First-principles data

DFT-r2SCAN run on Ta3W(106) (space group #123) finished: work function = 4.87 eV